Relaxed structures from a DFT study of interstitial Mg at the 90° Shockley partial in Si (Fd-3m)

They can include metastable forms and reference structures, such as a clean host or a free molecule. Learned potentials proposed many of the starting structures, and made any amorphous part.

The defect in the dipole's cell (MgSi576, charge +2), relaxed in r2SCAN:
577
Lattice="18.8433 -18.9121 -0.0004 21.0148 18.9121 -0.0003 0 0 15.3992" pbc="T T T"
Si 16.466 -12.981 0.048
Si 23.085 -12.993 0.044
Si 18.681 -12.197 0.041
Si 25.258 -12.162 0.035
Si 11.935 -9.831 0.033
Si 14.176 -9.038 0
Si 9.706 -5.783 0.049
Si 30.786 3.449 0.025
Si 30.725 5.855 0.05
Si 32.969 6.685 0.048
Si 26.255 9.063 0.002
Si 28.493 9.865 0.033
Si 15.171 12.168 0.035
Si 21.755 12.213 0.042
Si 17.344 13 0.045
Si 21.012 -16.152 0.105
Si 16.582 -15.34 0.092
Si 7.475 -6.648 0.054
Si 9.695 -3.367 0.069
Si 31.77 -2.909 0.133
Si 5.068 -2.748 0.112
Si 35.391 2.758 0.087
Si 8.648 2.896 0.128
Si 4.344 3.567 0.103
Si 23.969 12.999 0.051
Si 17.248 15.352 0.1
Si 23.873 15.359 0.096
Si 19.424 16.16 0.105
Si 37.961 -0.395 0.196
Si 2.484 0.403 0.198
Si 4.741 -0.392 0.264
Si 35.706 0.405 0.252
Si 31.339 -0.619 0.534
Si 9.09 0.619 0.534
Si 28.98 -0.776 1.368
Si 11.36 0.629 1.422
Si 15.74 -0.394 1.687
Si 22.392 -0.39 1.744
Si 18.001 0.397 1.748
Si 24.65 0.405 1.675
Si 26.358 -5.949 1.841
Si 26.39 -3.614 1.799
Si 13.147 -3.469 1.823
Si 19.892 -3.541 1.822
Si 28.625 -3.028 1.805
Si 15.447 -2.739 1.816
Si 22.128 -2.739 1.811
Si 18.281 2.746 1.811
Si 24.951 2.746 1.812
Si 11.776 2.91 1.782
Si 27.251 3.497 1.822
Si 13.99 3.596 1.799
Si 20.516 3.554 1.822
Si 14.053 5.934 1.84
Si 15.302 -9.822 1.93
Si 21.945 -9.847 1.916
Si 28.521 -9.8 1.863
Si 17.534 -9.047 1.917
Si 24.141 -9.047 1.905
Si 30.74 -6.794 1.859
Si 17.558 -6.686 1.874
Si 24.152 -6.706 1.863
Si 19.791 -5.9 1.864
Si 13.086 -5.849 1.879
Mg 29.799 1.603 1.856
Si 20.626 5.912 1.863
Si 27.339 5.881 1.881
Si 16.258 6.705 1.862
Si 22.858 6.705 1.873
Si 9.687 6.795 1.858
Si 16.281 9.048 1.905
Si 22.896 9.068 1.917
Si 11.905 9.802 1.864
Si 18.477 9.855 1.916
Si 25.127 9.851 1.931
Si 17.706 -16.142 2.029
Si 19.902 -15.347 2.022
Si 13.112 -12.974 1.986
Si 19.791 -12.992 1.973
Si 15.343 -12.189 1.97
Si 21.988 -12.2 1.963
Si 10.818 -9.016 1.961
Si 10.828 -6.612 1.962
Si 32.918 -5.986 1.966
Si 6.318 -5.883 1.985
Si 32.863 -3.652 2.044
Si 6.245 -3.512 2.024
Si 34.994 -2.765 2.037
Si 8.466 -2.647 2.031
Si 5.441 2.767 2.039
Si 34.308 3.579 2.024
Si 7.569 3.659 2.04
Si 7.509 5.99 1.967
Si 29.592 6.65 1.965
Si 29.61 9.054 1.962
Si 18.443 12.209 1.964
Si 25.107 12.221 1.97
Si 20.64 13.003 1.973
Si 20.538 15.358 2.022
Si 22.734 16.152 2.029
Si 1.417 -0.401 2.117
Si 39.024 0.411 2.116
Si 32.1 2.744 2.056
Si 34.66 -0.414 2.204
Si 5.807 0.421 2.213
Si 8.087 -0.31 2.394
Si 32.379 0.328 2.391
Si 12.372 -0.303 3.417
Si 27.973 0.253 3.464
Si 25.68 -0.419 3.586
Si 14.666 0.407 3.587
Si 16.547 -3.537 3.747
Si 23.182 -3.541 3.742
Si 25.405 -2.763 3.724
Si 18.808 -2.75 3.744
Si 12.024 -2.644 3.74
Si 19.074 -0.399 3.679
Si 21.329 0.41 3.68
Si 14.996 2.75 3.715
Si 21.601 2.76 3.742
Si 17.218 3.542 3.739
Si 23.862 3.556 3.746
Si 10.774 3.757 3.733
Si 18.64 -9.839 3.848
Si 25.225 -9.829 3.836
Si 20.855 -9.05 3.837
Si 27.422 -9.056 3.79
Si 14.197 -6.661 3.809
Si 20.878 -6.693 3.794
Si 27.421 -6.736 3.773
Si 29.645 -6.075 3.778
Si 16.452 -5.899 3.794
Si 23.092 -5.896 3.784
Si 29.664 -3.771 3.768
Si 28.328 2.666 3.795
Si 17.322 5.898 3.782
Si 23.964 5.917 3.793
Si 10.78 6.062 3.771
Si 12.999 6.737 3.769
Si 19.536 6.702 3.793
Si 26.217 6.683 3.81
Si 13.003 9.057 3.791
Si 19.57 9.06 3.836
Si 15.198 9.835 3.834
Si 21.784 9.854 3.848
Si 16.466 -12.981 3.904
Si 23.085 -12.993 3.895
Si 18.681 -12.198 3.892
Si 25.258 -12.162 3.886
Si 11.932 -9.837 3.886
Si 14.173 -9.042 3.852
Si 7.475 -6.648 3.905
Si 9.706 -5.783 3.899
Si 9.695 -3.368 3.919
Si 30.755 3.409 3.949
Si 30.717 5.827 3.897
Si 32.96 6.675 3.91
Si 26.254 9.064 3.851
Si 28.492 9.866 3.887
Si 15.171 12.169 3.887
Si 21.754 12.213 3.892
Si 17.343 13.001 3.894
Si 23.969 12.999 3.901
Si 23.872 15.359 3.947
Si 21.012 -16.152 3.956
Si 16.583 -15.339 3.951
Si 31.781 -2.879 3.973
Si 5.068 -2.748 3.962
Si 37.955 -0.395 4.046
Si 2.484 0.403 4.049
Si 35.393 2.76 3.985
Si 8.648 2.896 3.978
Si 4.344 3.567 3.954
Si 17.248 15.354 3.956
Si 19.424 16.161 3.955
Si 4.741 -0.392 4.114
Si 35.697 0.403 4.119
Si 31.333 -0.597 4.385
Si 9.09 0.618 4.384
Si 29.067 -0.629 5.292
Si 11.36 0.629 5.272
Si 15.74 -0.394 5.536
Si 28.642 -2.911 5.647
Si 22.396 -0.39 5.6
Si 18.001 0.397 5.598
Si 24.656 0.403 5.552
Si 11.777 2.91 5.632
Si 13.991 3.596 5.649
Si 28.52 -9.801 5.713
Si 30.742 -6.797 5.715
Si 17.557 -6.689 5.724
Si 24.16 -6.697 5.714
Si 19.789 -5.901 5.715
Si 26.367 -5.932 5.693
Si 13.085 -5.85 5.73
Si 26.425 -3.593 5.656
Si 13.147 -3.47 5.673
Si 19.891 -3.542 5.673
Si 15.447 -2.739 5.666
Si 22.127 -2.739 5.665
Si 18.282 2.746 5.66
Si 24.95 2.748 5.668
Si 27.241 3.506 5.737
Si 20.517 3.554 5.672
Si 14.054 5.934 5.69
Si 20.627 5.912 5.713
Si 27.337 5.885 5.732
Si 16.258 6.705 5.712
Si 22.859 6.705 5.725
Si 9.687 6.795 5.708
Si 11.905 9.8 5.715
Si 13.1 -13.007 5.839
Si 19.791 -12.992 5.824
Si 15.327 -12.202 5.821
Si 21.989 -12.198 5.814
Si 15.297 -9.832 5.781
Si 21.947 -9.845 5.767
Si 17.529 -9.052 5.768
Si 10.816 -9.018 5.813
Si 24.144 -9.041 5.756
Si 10.827 -6.614 5.812
Si 32.915 -5.979 5.814
Si 6.317 -5.883 5.835
Si 7.509 5.99 5.817
Si 29.598 6.639 5.82
Si 16.281 9.049 5.755
Si 29.612 9.044 5.811
Si 22.896 9.067 5.767
Si 18.476 9.856 5.766
Si 25.127 9.85 5.781
Si 18.442 12.21 5.814
Si 25.107 12.221 5.82
Si 20.639 13.004 5.823
Si 17.708 -16.141 5.885
Si 19.903 -15.347 5.874
Si 32.86 -3.645 5.89
Si 6.245 -3.512 5.874
Si 34.992 -2.76 5.889
Si 8.466 -2.647 5.881
Si 31.978 2.652 5.901
Si 5.44 2.767 5.889
Si 34.193 3.536 5.877
Si 7.569 3.659 5.891
Si 20.536 15.359 5.874
Si 22.733 16.151 5.879
Si 1.413 -0.401 5.966
Si 39.02 0.411 5.967
Si 34.627 -0.415 6.064
Si 5.806 0.421 6.064
Si 8.086 -0.311 6.244
Si 32.347 0.316 6.249
Si 12.373 -0.303 7.266
Si 28.035 0.313 7.276
Si 25.744 -0.403 7.442
Si 14.666 0.407 7.437
Si 19.074 -0.399 7.53
Si 21.328 0.41 7.532
Si 27.422 -9.054 7.64
Si 20.881 -6.691 7.644
Si 27.423 -6.734 7.621
Si 29.642 -6.06 7.623
Si 16.451 -5.9 7.644
Si 23.096 -5.89 7.633
Si 29.654 -3.755 7.593
Si 16.547 -3.537 7.597
Si 23.194 -3.534 7.591
Si 18.808 -2.75 7.594
Si 25.417 -2.745 7.57
Si 12.024 -2.644 7.59
Si 28.408 2.648 7.608
Si 14.997 2.75 7.565
Si 21.6 2.76 7.593
Si 17.218 3.542 7.589
Si 23.86 3.554 7.602
Si 10.774 3.757 7.583
Si 17.322 5.899 7.632
Si 23.966 5.916 7.644
Si 10.78 6.062 7.621
Si 12.999 6.738 7.62
Si 19.536 6.703 7.643
Si 13.003 9.057 7.642
Si 23.085 -12.993 7.745
Si 18.676 -12.199 7.741
Si 25.257 -12.161 7.736
Si 11.933 -9.841 7.736
Si 18.639 -9.84 7.698
Si 25.225 -9.827 7.685
Si 14.172 -9.043 7.701
Si 20.854 -9.049 7.686
Si 14.197 -6.663 7.659
Si 9.706 -5.784 7.749
Si 26.219 6.683 7.665
Si 19.57 9.061 7.686
Si 26.255 9.064 7.701
Si 15.198 9.837 7.684
Si 21.784 9.854 7.697
Si 28.494 9.862 7.736
Si 15.169 12.171 7.734
Si 21.754 12.213 7.742
Si 17.342 13.002 7.745
Si 21.012 -16.153 7.807
Si 16.563 -15.344 7.796
Si 16.461 -12.985 7.752
Si 7.476 -6.651 7.754
Si 9.695 -3.368 7.769
Si 31.777 -2.888 7.828
Si 5.067 -2.748 7.812
Si 35.367 2.759 7.814
Si 8.648 2.896 7.828
Si 30.732 3.39 7.775
Si 4.344 3.567 7.804
Si 30.724 5.804 7.752
Si 32.954 6.672 7.756
Si 23.969 12.999 7.751
Si 17.246 15.353 7.805
Si 23.871 15.358 7.797
Si 19.421 16.162 7.806
Si 37.949 -0.393 7.897
Si 2.482 0.402 7.899
Si 4.739 -0.393 7.964
Si 35.692 0.404 7.964
Si 31.332 -0.612 8.235
Si 9.09 0.618 8.234
Si 29.063 -0.625 9.121
Si 11.36 0.629 9.122
Si 15.74 -0.394 9.386
Si 22.406 -0.388 9.448
Si 18.001 0.398 9.448
Si 24.667 0.405 9.387
Si 26.367 -5.929 9.54
Si 26.427 -3.592 9.5
Si 13.147 -3.47 9.522
Si 19.895 -3.541 9.522
Si 28.641 -2.904 9.485
Si 15.447 -2.739 9.515
Si 22.13 -2.736 9.511
Si 18.282 2.746 9.51
Si 24.968 2.749 9.514
Si 11.777 2.91 9.481
Si 27.266 3.489 9.524
Si 13.991 3.596 9.498
Si 20.516 3.554 9.522
Si 14.054 5.934 9.539
Si 15.297 -9.833 9.63
Si 21.947 -9.845 9.616
Si 28.52 -9.8 9.562
Si 17.528 -9.052 9.617
Si 24.143 -9.04 9.605
Si 30.739 -6.79 9.559
Si 17.558 -6.689 9.573
Si 24.161 -6.697 9.562
Si 13.085 -5.85 9.579
Si 19.791 -5.9 9.564
Si 20.627 5.913 9.563
Si 27.34 5.868 9.579
Si 16.258 6.706 9.562
Si 22.859 6.705 9.573
Si 9.687 6.796 9.558
Si 16.281 9.051 9.604
Si 22.896 9.067 9.617
Si 11.904 9.805 9.563
Si 25.128 9.85 9.631
Si 18.476 9.856 9.616
Si 17.701 -16.142 9.728
Si 19.897 -15.348 9.721
Si 13.098 -13.011 9.684
Si 19.79 -12.993 9.672
Si 15.325 -12.203 9.669
Si 21.987 -12.199 9.663
Si 10.816 -9.019 9.66
Si 10.828 -6.615 9.661
Si 32.916 -5.983 9.665
Si 6.318 -5.884 9.684
Si 32.861 -3.652 9.738
Si 6.245 -3.512 9.723
Si 34.989 -2.759 9.738
Si 8.466 -2.648 9.73
Si 31.969 2.66 9.729
Si 5.441 2.767 9.739
Si 34.188 3.531 9.722
Si 7.569 3.659 9.74
Si 7.509 5.99 9.666
Si 29.597 6.637 9.661
Si 29.612 9.041 9.661
Si 18.442 12.209 9.663
Si 25.107 12.221 9.67
Si 20.639 13.004 9.673
Si 20.535 15.359 9.723
Si 22.732 16.151 9.729
Si 1.411 -0.401 9.817
Si 39.018 0.411 9.816
Si 34.624 -0.413 9.91
Si 5.806 0.421 9.912
Si 8.086 -0.311 10.093
Si 32.345 0.324 10.087
Si 12.372 -0.303 11.116
Si 28.039 0.311 11.109
Si 25.746 -0.401 11.282
Si 14.665 0.407 11.286
Si 29.649 -3.751 11.434
Si 16.548 -3.537 11.446
Si 23.196 -3.533 11.439
Si 18.809 -2.75 11.442
Si 25.417 -2.743 11.413
Si 12.024 -2.644 11.439
Si 19.075 -0.399 11.378
Si 21.33 0.41 11.376
Si 28.409 2.649 11.425
Si 14.996 2.75 11.415
Si 21.601 2.76 11.442
Si 17.218 3.542 11.439
Si 23.862 3.554 11.439
Si 10.774 3.757 11.432
Si 18.64 -9.84 11.546
Si 25.225 -9.827 11.534
Si 27.422 -9.053 11.489
Si 14.172 -9.042 11.55
Si 20.854 -9.049 11.535
Si 14.198 -6.662 11.508
Si 20.882 -6.691 11.493
Si 27.423 -6.733 11.468
Si 29.641 -6.056 11.47
Si 16.452 -5.899 11.493
Si 23.096 -5.889 11.482
Si 17.322 5.899 11.481
Si 23.967 5.916 11.493
Si 10.78 6.062 11.47
Si 12.999 6.737 11.469
Si 19.536 6.703 11.493
Si 26.22 6.682 11.504
Si 13.003 9.057 11.488
Si 19.57 9.061 11.536
Si 15.198 9.836 11.535
Si 21.784 9.853 11.547
Si 16.565 -15.344 11.644
Si 16.462 -12.985 11.598
Si 23.085 -12.993 11.594
Si 18.677 -12.199 11.59
Si 25.257 -12.16 11.585
Si 11.933 -9.84 11.583
Si 7.476 -6.65 11.603
Si 9.706 -5.783 11.598
Si 9.695 -3.368 11.618
Si 30.732 3.39 11.611
Si 30.726 5.805 11.595
Si 32.955 6.674 11.6
Si 26.255 9.063 11.551
Si 28.493 9.864 11.582
Si 15.17 12.17 11.585
Si 21.754 12.213 11.591
Si 17.342 13.001 11.594
Si 23.969 12.999 11.601
Si 23.872 15.358 11.646
Si 21.012 -16.152 11.653
Si 31.775 -2.89 11.673
Si 5.068 -2.748 11.661
Si 37.948 -0.394 11.748
Si 2.484 0.403 11.747
Si 35.37 2.759 11.654
Si 8.648 2.896 11.677
Si 4.344 3.567 11.652
Si 17.244 15.353 11.651
Si 19.42 16.161 11.656
Si 4.74 -0.393 11.813
Si 35.69 0.404 11.81
Si 31.337 -0.612 12.072
Si 9.09 0.618 12.083
Si 29.068 -0.626 12.954
Si 11.36 0.629 12.971
Si 15.739 -0.394 13.235
Si 24.662 0.402 13.225
Si 26.424 -3.593 13.345
Si 28.637 -2.905 13.33
Si 22.401 -0.389 13.295
Si 18 0.398 13.296
Si 11.776 2.91 13.331
Si 27.244 3.502 13.317
Si 13.99 3.596 13.348
Si 28.52 -9.801 13.411
Si 30.74 -6.795 13.402
Si 17.558 -6.689 13.423
Si 24.16 -6.697 13.411
Si 19.791 -5.9 13.413
Si 26.366 -5.931 13.388
Si 13.085 -5.849 13.427
Si 13.147 -3.469 13.372
Si 19.894 -3.541 13.371
Si 15.447 -2.739 13.365
Si 22.129 -2.738 13.359
Si 18.281 2.746 13.36
Si 24.952 2.746 13.362
Si 20.517 3.554 13.37
Si 14.053 5.934 13.389
Si 20.627 5.912 13.413
Si 27.339 5.88 13.428
Si 16.258 6.705 13.412
Si 22.859 6.705 13.422
Si 9.687 6.795 13.407
Si 11.905 9.801 13.411
Si 13.101 -13.006 13.528
Si 19.791 -12.992 13.521
Si 15.329 -12.201 13.517
Si 21.988 -12.198 13.512
Si 15.298 -9.831 13.479
Si 21.947 -9.845 13.465
Si 17.53 -9.051 13.466
Si 10.817 -9.016 13.508
Si 24.143 -9.041 13.454
Si 10.828 -6.612 13.511
Si 32.915 -5.984 13.517
Si 6.318 -5.883 13.533
Si 7.509 5.99 13.515
Si 29.598 6.644 13.499
Si 16.281 9.049 13.454
Si 29.612 9.048 13.509
Si 22.896 9.067 13.467
Si 25.128 9.849 13.48
Si 18.476 9.855 13.466
Si 18.442 12.209 13.512
Si 25.107 12.22 13.52
Si 20.64 13.003 13.522
Si 17.708 -16.141 13.572
Si 19.902 -15.346 13.57
Si 32.857 -3.649 13.584
Si 6.245 -3.512 13.573
Si 34.989 -2.762 13.588
Si 8.466 -2.647 13.58
Si 31.985 2.651 13.554
Si 5.44 2.767 13.588
Si 34.199 3.536 13.564
Si 7.569 3.659 13.589
Si 20.537 15.358 13.571
Si 22.734 16.151 13.579
Si 1.416 -0.401 13.665
Si 39.024 0.411 13.662
Si 34.629 -0.417 13.761
Si 5.807 0.421 13.762
Si 8.086 -0.311 13.943
Si 32.344 0.315 13.932
Si 28.024 0.301 14.938
Si 12.372 -0.303 14.966
Si 25.724 -0.401 15.129
Si 14.666 0.407 15.136
Si 19.073 -0.399 15.227
Si 21.326 0.41 15.224
Si 28.368 2.689 15.239
Si 27.422 -9.057 15.338
Si 20.88 -6.69 15.342
Si 27.42 -6.737 15.317
Si 29.644 -6.075 15.318
Si 16.453 -5.898 15.342
Si 23.095 -5.891 15.331
Si 29.647 -3.77 15.27
Si 16.548 -3.536 15.296
Si 23.191 -3.534 15.288
Si 18.809 -2.75 15.292
Si 25.415 -2.747 15.258
Si 12.024 -2.644 15.289
Si 14.996 2.75 15.265
Si 21.599 2.76 15.292
Si 17.218 3.542 15.289
Si 23.859 3.556 15.292
Si 10.774 3.757 15.282
Si 17.322 5.898 15.331
Si 23.964 5.917 15.343
Si 10.78 6.062 15.32
Si 12.999 6.738 15.319
Si 19.536 6.702 15.342
Si 13.003 9.058 15.339
Si 18.641 -9.838 15.396
Si 25.224 -9.829 15.383
Si 20.856 -9.048 15.385
Si 14.198 -6.659 15.357
Si 26.218 6.681 15.358
Si 19.57 9.06 15.385
Si 15.198 9.834 15.384
Si 21.784 9.853 15.397
